Computed values

Formula; Space group; Theory; Remark; Result
tetragonal TaAl2Cu; P4/mmm; GGA-PBEsol; without LO-TO splitting; top optical phonon 374 cm⁻¹
cubic MgGa3; Pm-3m; AM05; doubtful; mean Fermi velocity 12.21 10⁵ m/s